Computed values

In3TiSc2 [P4/mmm, No. 123] was studied in N12, where its net magnetic moment equals 0.00 μB/atom.
Within PET-OMAD-S (machine-learned potential), AuPtY2 [Amm2, No. 38] is found to have a bulk modulus of 96 GPa.
Within r2SCAN, CuAu-type InCuS2 is found to have a hole mass (harmonic mean over directions) of 0.235 m_e, a shear modulus (Hill average) of 27.39 GPa, a Young's modulus (Hill average) of 73.13 GPa, an energy relative to the I-42d structure of 1.13 meV/atom and a Poisson's ratio (Hill average) of 0.335. In experiments on InCuS2 (roquesite, I-42d), the hole mass is 1.3 m_e (Hall effect).
Within revTPSS, FeBa2H6 [Fm-3m, No. 225] is found to have a hole mass (harmonic mean over directions) of 7.399 m_e.
Within r2SCAN, AlScO3 [R-3, No. 148] is found to have an elastic constant C33 of 349.2 GPa, an elastic constant C44 of 113.3 GPa, a Poisson's ratio (Hill average) of 0.288, a longitudinal speed of sound in a polycrystal of 9.541 km/s, a transverse speed of sound in a polycrystal of 5.204 km/s and an elastic Debye temperature of 800.3 K. Experiment gives AlScO3 (Pnma) a transverse speed of sound of 4.86 km/s (polycrystal, bulk density 4.15 g/cm3). Experiment gives AlScO3 (perovskite, Pnma) a longitudinal speed of sound of 10.08 km/s (isotropic aggregate value).
Within r2SCAN, YTeF [P-6m2, No. 187] is found to have a volume of 21.1 Å³/atom.
Within PBEsol+DMFT, Fe4HfSi3 [P4/mmm] (-3% biaxial strain in the (001) plane) is found to have a largest lasting moment of a d shell in the paramagnet of 0.127 μB, a largest instantaneous moment of a d shell of 1.586 μB and a mass enhancement of the quasiparticles of 1.319.
WTi2 [I4/mmm, No. 139] was studied in r2SCAN, where its elastic Debye temperature equals 273.6 K.
Within r²SCAN-L, TlLiRbSb [R3m, No. 160] is found to have a calculated band gap of 0.60 eV.
Within LDA, ordered GaP0.6As0.4 [Cm, No. 8] (2 GPa) is found to have a volume of 20.4 Å³/atom.
Within r2SCAN, Ca6Se3O2 [C2/m, No. 12] (+1% biaxial strain in (001), no Poisson relaxation) is found to have a mean distance to the nearest neighbour of 2.612 Å, a shortest distance from Se to its first shell of neighbours of 2.834 Å and a longest distance from Se to its first shell of neighbours of 2.932 Å.
Within HSE06, Co8B3C [P422, No. 89] (remark: doubtful: it relaxed to a cell whose proportions differ from the given one's by over 8%) is found to have a density of states within about 0.4 eV of the Fermi level of 0.203 states/eV per atom, a spin polarisation near the Fermi level of 3.20 % and a largest spin moment on one atom of 1.850 μB.
In2RbCsO4 [I-4, No. 82] was studied in LDA, where its formation energy equals -1.68 eV/atom.
AuScOSe [Cmme, No. 67] was studied in PBEsol, where its formation energy equals -1.76 eV/atom.
BaCsCO3F [P-6m2, No. 187] was studied in r2SCAN (remark: doubtful), where its hole mass (harmonic mean over directions) equals 4.894 m_e.
FeCuS [P4/nmm] was studied in r2SCAN, where its formation energy equals 0.09 eV/atom.
VTe2 [P-6m2, No. 187] (+2% biaxial strain parallel to (0001)) was studied in rVV10 (remark: without LO-TO splitting), where its highest zone-center phonon frequency equals 265 cm-1.
RhO2F6 [P-1, No. 2] (2 GPa) was studied in r²SCAN+D3(BJ), where its net magnetic moment equals 0.11 μB/atom.
Within PBEsol, Pt3Mg [Pm-3m] is found to have a lowest optical phonon at the zone centre (negative if imaginary) of 121.5 cm⁻¹.
BiSnCu [P63mc, No. 186] (4 GPa) was studied in WC, where its volume equals 22.6 Å³/atom.
ordered In0.25Al0.75Te [P63mc, No. 186] was studied in DD-RSH-CAM, where its calculated band gap equals 1.55 eV.
IrNaTe2 [P63/mmc, No. 194] was studied in r2SCAN, where its hole mass (harmonic mean over directions) equals 0.574 m_e.
Within r2SCAN, PbSi3Ge4 [Pm, No. 6] is found to have a density of 5.124 g/cm³, a mean distance to the nearest neighbour of 2.430 Å, a lattice constant a of 5.755 Å, a lattice constant b of 4.046 Å, a lattice constant c of 8.100 Å and a β of the conventional cell of 90.06 °.
Within PET-OMat-S (machine-learned potential), Ga5PAsSb3 [R3m, No. 160] is found to have a shear modulus (Hill average) of 30.94 GPa, a Young's modulus (Hill average) of 77.14 GPa, an elastic constant C11 of 96.24 GPa, an elastic constant C12 of 31.21 GPa, an elastic constant C13 of 23.75 GPa and an elastic constant C33 of 107.1 GPa.